{"formula": "germanium(II) oxide", "case": "S(O) in a sheet, 1 in 16", "xc": "DFT (PBEsol)", "remark": "doubtful", "conduction band minimum below the vacuum level [eV]": 3.1}
{"formula": "Br2ClCs3", "sg": "P-3m1", "case": "(10-10) facet, 13.0 Å film", "xc": "DFT (PBEsol)", "conduction band minimum below the vacuum level [eV]": 1.7}
{"formula": "Ga2SeSi", "sg": "I-42d", "case": "(110) facet, 6.0 Å film", "xc": "r2SCAN meta-GGA", "conduction band minimum below the vacuum level [eV]": 4.8}
{"formula": "ordered Sc0.5In0.5N", "sg": "Pmc21", "case": "(010) facet, 12.2 Å film", "xc": "HSE06 hybrid DFT", "conduction band minimum below the vacuum level [eV]": 3.5}
{"formula": "In3N2P", "sg": "Imm2", "case": "(100) facet, 3.7 Å film", "xc": "HSE06 hybrid DFT", "conduction band minimum below the vacuum level [eV]": 3.6}
{"formula": "ordered Si0.5Ge0.25Sn0.25", "sg": "Fmm2", "case": "(110) facet, 13.0 Å film, hydrogen-capped", "xc": "optB86b-vdW", "conduction band minimum below the vacuum level [eV]": 4.1}
{"formula": "CuGaO4Sn2", "sg": "C2/m", "case": "(100) facet, 11.3 Å film", "xc": "r2SCAN meta-GGA", "conduction band minimum below the vacuum level [eV]": 3.3}
{"formula": "Pb2SSnTe2", "sg": "P3m1", "case": "(11-20) facet, 4.4 Å film", "xc": "r2SCAN meta-GGA", "conduction band minimum below the vacuum level [eV]": 3.4}
{"formula": "TiBr2", "case": "V substituting for Ti in a sheet, 25% V", "xc": "DFT (PBEsol)", "remark": "doubtful: the cell's symmetry or starting geometry may have kept it from a lower structure", "conduction band minimum below the vacuum level [eV]": 3.9}
{"formula": "Ga3NPSb", "sg": "P3m1", "case": "(11-20) facet, 3.7 Å film", "xc": "DFT-LDA", "conduction band minimum below the vacuum level [eV]": 3.6}
{"formula": "Be2GeP4Sn", "sg": "I-4", "case": "(100) facet, 5.3 Å film", "xc": "DFT (PBEsol)", "remark": "doubtful: the cells may differ in a second way, such as a distortion that only some of them made, so their differences needn't come from the stated change", "conduction band minimum below the vacuum level [eV]": 4.5}
{"formula": "CsGeBiBr6", "sg": "P312", "case": "(11-20) surface, 14.5 Å film", "xc": "HSE12s", "conduction band minimum below the vacuum level [eV]": 3.5}
{"formula": "BiSF", "case": "sheet", "xc": "DFT (PBEsol)", "remark": "doubtful", "conduction band minimum below the vacuum level [eV]": 5.0}
{"formula": "BiO6Pb2Ru", "sg": "P21/c", "case": "(001) facet, 12.5 Å film", "xc": "r2SCAN meta-GGA", "remark": "not the ground state", "conduction band minimum below the vacuum level [eV]": 4.2}
{"formula": "NaAgN2O4", "sg": "Fdd2", "case": "(100) surface, 9.6 Å film", "xc": "BLYP", "conduction band minimum below the vacuum level [eV]": 3.2}
{"formula": "KCuTe", "case": "(11-20) film, about 11 Å thick (on the ordered crystal's own axes), with Rb for the outermost K", "xc": "DFT-LDA", "conduction band minimum below the vacuum level [eV]": 2.4}
{"formula": "As2LaLi3", "sg": "P-3m1", "case": "(10-10) facet, 18.7 Å film", "xc": "DFT (PBEsol)", "conduction band minimum below the vacuum level [eV]": 3.7}
{"formula": "BrHIY", "sg": "P-3m1", "case": "atomically thin sheet, 3 layers", "xc": "r2SCAN+rVV10", "remark": "doubtful", "conduction band minimum below the vacuum level [eV]": 2.7}
{"formula": "Cs2S3TeY2", "sg": "P3m1", "case": "(11-20) facet, 8.3 Å film", "xc": "DFT (PBEsol)", "conduction band minimum below the vacuum level [eV]": 2.1}
{"formula": "BrINbSe2", "sg": "P-1", "case": "atomically thin sheet, 2 layers", "xc": "DFT-LDA", "conduction band minimum below the vacuum level [eV]": 4.4}
{"formula": "Cd2HgO3", "sg": "Imm2", "case": "(010) facet, 16.2 Å film", "xc": "HISS+SOC", "conduction band minimum below the vacuum level [eV]": 5.5}
{"formula": "Cs2Se4SrZn2", "sg": "C2/m", "case": "(110) facet, 12.2 Å film", "xc": "WC", "conduction band minimum below the vacuum level [eV]": 2.5}
{"formula": "Sr3Si2As4", "sg": "C2/c", "case": "(001) surface, 6.2 Å film", "xc": "HSE06 hybrid DFT", "conduction band minimum below the vacuum level [eV]": 2.8}
{"formula": "F3Pb", "sg": "Fm-3m", "case": "(001) facet, 4.5 Å film", "xc": "DFT-LDA", "conduction band minimum below the vacuum level [eV]": 5.6}